DFT results

At the r²SCAN level, Sn2PbLa (space group P4/mmm) shows a density ρ of 8.47 g/cc, a signed distance to the hull of all other phases (positive above) of 9 meV per atom, a crystal binding energy relative to isolated atoms of 3.87 eV/atom and an electronic density of states at the Fermi level N(EF) of 0.69 per eV per atom.

At the GGA-PBEsol level, SnPO3F (space group Cc) shows a density ρ of 3.53 g/cc.

At the r²SCAN+D3 level, CdSr2Cl4F2 (space group P-4m2) shows a density ρ of 3.87 g/cc and a signed distance to the hull of all other phases (positive above) of 59 meV per atom.

In experiments on Nd2O3 (P-3m1), the density is 7.24 g/cm³ (hexagonal, 298 K). According to r²SCAN, A-type Nd2O3 has a density ρ of 7.21 g/cc and a signed distance to the hull of all other phases (positive above) of 6 meV per atom.

According to r²SCAN, RuTc2Si2 (space group I4/mmm) has a density ρ of 9.13 g/cc, a crystal binding energy relative to isolated atoms of 6.13 eV/atom and an electronic density of states at the Fermi level N(EF) of 0.398 per eV per atom.

At the r²SCAN level, Rh3Y2Si (space group R-3m) shows a density ρ of 8.28 g/cc, a signed distance to the hull of all other phases (positive above) of 23 meV per atom, a crystal binding energy relative to isolated atoms of 5.87 eV/atom and an electronic density of states at the Fermi level N(EF) of 0.49 per eV per atom.

At the r²SCAN+rVV10 level, PdRaH2 (space group P4/mbm) shows a density ρ of 8.05 g/cc, a signed distance to the hull of all other phases (positive above) of 10 meV per atom, a crystal binding energy relative to isolated atoms of 3.22 eV/atom and an electronic density of states at the Fermi level N(EF) of 0.05 per eV per atom.

When Pd2La2O5 (P42/m) is measured, the density is 7.555 g/cm³ (powder, X-ray). According to r²SCAN, Pd2La2O5 (space group P42/m) has a density ρ of 7.48 g/cc, a signed distance to the hull of all other phases (positive above) of -60 meV per atom and a crystal binding energy relative to isolated atoms of 5.76 eV/atom.